Ti4Al3 (P6/mmm), +2% uniaxial strain along [11-20], other dimensions held by r2SCAN → average nearest-neighbor distance 2.582 Å, shortest bond length from Ti to its first coordination sphere 2.274 Å, d_max from Ti to its first coordination shell 3.228 Å
Cu3Al (Pm-3m), on the lattice of Ni3Al by PBEsol → average nearest-neighbor distance 2.489 Å, average distance from the Cu site to its 12 nearest neighbors 2.489 Å
Ga3AsBi2 (P4/mmm), on the lattice of Ga3PBi2 by r2SCAN → average nearest-neighbor distance 2.998 Å, average distance from the As site to its 8 nearest neighbors 2.811 Å
ordered In0.25Al0.75P0.5As0.5 (Cmm2), on the lattice of GaAl3P2As2 by HSE06 → average nearest-neighbor distance 2.382 Å, average distance from the In site to its 4 nearest neighbors 2.518 Å
WMn2AlB4 (Pmmm), on the lattice of CrMn2AlB4 by r2SCAN → average nearest-neighbor distance 1.927 Å, average distance from the W site to its 12 nearest neighbors 2.279 Å
HfPd (Pmma), on the lattice of TiPd by r2SCAN → average nearest-neighbor distance 2.728 Å, average distance from the Hf site to its 12 nearest neighbors 2.812 Å
B2 TiRu, +2.25% shear strain between [110] and [001] by r2SCAN → average nearest-neighbor distance 2.630 Å, shortest bond length from Ru to its first coordination sphere 2.630 Å, d_max from Ru to its first coordination shell 2.687 Å
ordered Sr0.5Ca0.5MgZnGe2 (C222), +2% uniaxial strain along [001], other dimensions held by r2SCAN → average nearest-neighbor distance 2.748 Å, shortest bond length from Ca to its first coordination sphere 3.333 Å, d_max from Ca to its first coordination shell 3.538 Å
zirconium germanate (ZrGeO4) (I41/amd), on the lattice of UGeO4 by PBEsol → average nearest-neighbor distance 1.888 Å, average distance from the Zr site to its 8 nearest neighbors 2.310 Å
Sr2CdH6 (I4/mmm), on the lattice of Ba2CdH6 by r2SCAN → average nearest-neighbor distance 2.231 Å, average distance from the Sr site to its 4 nearest neighbors 2.535 Å
titanium trichloride (TiCl3), 2D form, +1% uniaxial strain along a shortest lattice vector by r2SCAN → average nearest-neighbor distance 2.407 Å, z_max − z_min of the atomic positions 3.006 Å, shortest bond length from Ti to its first coordination sphere 2.398 Å, d_max from Ti to its first coordination shell 2.466 Å, in-plane strain perpendicular to the loading direction -3.124 %
orthorhombic SRO, +3.38% shear strain between [010] and [100] by PBEsol → average nearest-neighbor distance 2.070 Å, shortest bond length from Ru to its first coordination sphere 1.969 Å, d_max from Ru to its first coordination shell 1.985 Å